DFT results

Crystal	Symmetry	Theory	Result
Ba4Nb6O13 (barium niobium oxide)	I4mm	r2SCAN	particle elongation (Gibbs–Wulff construction) 1; Wulff shape flatness 2.04; relative area of the most exposed facet family in the Wulff construction 49 %; area-weighted mean surface energy from the Wulff construction 0.91 J/m2; ΔEf (5 nm particle) -2.755 eV atom⁻¹; Wulff crystal sphericity 0.80
TbLu3Br6 (terbium lutetium bromide)	P2/m	r2SCAN+rVV10	particle elongation (Gibbs–Wulff construction) 3.59; Wulff shape flatness 1.46; relative area of the most exposed facet family in the Wulff construction 43 %; area-weighted mean surface energy from the Wulff construction 0.22 J/m2; ΔEf (5 nm particle) -1.600 eV atom⁻¹; Wulff crystal sphericity 0.71
Y3HfN4 (yttrium hafnium nitride)	Cmmm	r2SCAN	particle elongation (Gibbs–Wulff construction) 1.03; Wulff shape flatness 1.01; relative area of the most exposed facet family in the Wulff construction 67 %; area-weighted mean surface energy from the Wulff construction 1.24 J/m2; ΔEf (5 nm particle) -1.812 eV atom⁻¹; Wulff crystal sphericity 0.81
Zr4Si4As2SeS	Amm2	r2SCAN	particle elongation (Gibbs–Wulff construction) 1.11; Wulff shape flatness 2.63; relative area of the most exposed facet family in the Wulff construction 53 %; area-weighted mean surface energy from the Wulff construction 0.65 J/m2; ΔEf (5 nm particle) -0.826 eV atom⁻¹; Wulff crystal sphericity 0.78
Ba13B66 (barium boride)	Amm2	r2SCAN+rVV10	particle elongation (Gibbs–Wulff construction) 1.01; Wulff shape flatness 8.11; relative area of the most exposed facet family in the Wulff construction 82 %; area-weighted mean surface energy from the Wulff construction 0.62 J/m2; Wulff crystal sphericity 0.49
Ba11Ga9C60 (barium gallium carbide)	Amm2	r2SCAN+rVV10	particle elongation (Gibbs–Wulff construction) 1.09; Wulff shape flatness 3.86; relative area of the most exposed facet family in the Wulff construction 58 %; area-weighted mean surface energy from the Wulff construction 0.89 J/m2; ΔEf (5 nm particle) 0.010 eV atom⁻¹
Cd3ZnTe4	P-43m	r2SCAN+rVV10	particle elongation (Gibbs–Wulff construction) 1; Wulff shape flatness 1; relative area of the most exposed facet family in the Wulff construction 96 %; area-weighted mean surface energy from the Wulff construction 0.39 J/m2; ΔEf (5 nm particle) -0.410 eV atom⁻¹; Wulff crystal sphericity 0.92
TlNb3O8 (thallium niobium oxide)	P21/m	r2SCAN	particle elongation (Gibbs–Wulff construction) 1.02; Wulff shape flatness 4.58; relative area of the most exposed facet family in the Wulff construction 69 %; area-weighted mean surface energy from the Wulff construction 0.31 J/m2; ΔEf (5 nm particle) -2.605 eV atom⁻¹; Wulff crystal sphericity 0.64